{"formula": "Ag7Pt2", "sg": "No. 139", "xc": "r2SCAN meta-GGA", "V/N [Å³/atom]": 16.7}